DFT results

crystal; symmetry; functional; result
MgHfAg2; Fm-3m, cubic; PBEsol; theoretical band gap Eg 0.00 eV
CdSe (cadmium selenide); P3_121, trigonal; LDA; DOS near EF (about ±0.4 eV) 0.068 states/eV per atom
La3RuZn2; P4/mmm, tetragonal; rev-vdW-DF2; DOS near EF (about ±0.2 eV) 1.133 states/eV per atom
InAl3N4; Pmm2, orthorhombic; HISS; theoretical band gap Eg 4.18 eV